Computed values

- Se adsorbed on free-standing single-layer 2H-WS2: r2SCAN+rVV10 most stable charge with Fermi level in mid gap 0.00 e